Calculated properties

- Zn4CuMg5 (P4/mmm), neutral Cu-site vacancy, relative to the pure elements, supercell of 40 atoms: hybrid DFT (HSE06) (remark: doubtful: it includes the strain energy of another functional's geometry) ΔEf 0.45 eV
- SrLa2Ag2Al7 (C2/m), neutral Al vacancy (6-fold site), 36-atom cell, from the pure elements: vdW-DF-cx (remark: doubtful: it includes the strain energy of another functional's geometry) ΔEf 2.20 eV